Calculated properties

copper platinum oxide Cu<sub>2</sub>PtO<sub>5</sub> (#15), (100) facet, O-terminated, with Cu beneath by DFT (r2SCAN) => specific surface energy 0.84 J m-2
Bi2 S2 Se1(010) (#71), Bi2 S2 Se1-terminated, with Bi2 S2 Se1 beneath, from the bulk band edges by hybrid DFT (HSE06) => EA 4.14 eV
As1 O5 P1 (#19), neutral point defect v<sub>As</sub>, As-rich chemical potentials by DFT (r2SCAN) => unrelaxed defect formation energy 13.01 eV, ΔM<sub>net</sub> 1 μB
Y3ONS2 (C2/m), S vacancy, site 4i at 0.22 0 0.15 by hybrid DFT (HSE06) (remark: further charges may be stable) => trap level E<sub>t</sub> − E<sub>v</sub> (2+/1+) 1.56 eV, trap depth E<sub>c</sub> − E<sub>t</sub> (2+/1+) 1.68 eV, trap level E<sub>t</sub> − E<sub>v</sub> (1+/0) 2.51 eV, trap depth E<sub>c</sub> − E<sub>t</sub> (1+/0) 0.73 eV
tin telluride SnTe (#62), (001) facet, Sn-terminated, with Te beneath, from the bulk band edges by r2SCAN+rVV10 => ionization potential (IP) 4.30 eV
tin iodide SnI<sub>2</sub> (#12), (100) facet, terminated by half a layer of Sn, with I beneath by r2SCAN+rVV10 => isotropic surface stress f (tensile positive) 0.1 N/m
ordered Cd<sub>0.5</sub>Zn<sub>0.5</sub>S (#33), point defect v<sub>Cd</sub>, optimal growth conditions for forming the defect by r2SCAN with HSE06 band edges (remark: further charges may be stable) => defect formation energy ΔH<sub>D</sub>,q (q = +4, E<sub>F</sub> = E<sub>V</sub>) 1.35 eV, defect formation energy ΔH<sub>D</sub>,q (q = +2, E<sub>F</sub> = E<sub>V</sub>) 1.17 eV, defect formation energy ΔH<sub>D</sub>,q (q = +1, E<sub>F</sub> = E<sub>V</sub>) 2.07 eV, defect formation energy ΔH<sub>D</sub>,q (q = 0, E<sub>F</sub> = E<sub>V</sub>) 2.59 eV, defect formation energy ΔH<sub>D</sub>,q (q = -1, E<sub>F</sub> = E<sub>V</sub>) 3.27 eV, defect formation energy ΔH<sub>D</sub>,q (q = -2, E<sub>F</sub> = E<sub>V</sub>) 4.47 eV
monoclinic HfO<sub>2</sub>, Lu<sub>Hf</sub>-Si<sub>Hf</sub> pair by hybrid DFT (HSE06) (remark: the host may rearrange around Lu_Hf–Si_Hf(+1)) => pairing energy ((Lu<sub>Hf</sub>–Si<sub>Hf</sub>) (q = +1) from Lu<sub>Hf</sub> (q = 0) + Si<sub>Hf</sub> (q = +1), positive means attraction) 0.61 eV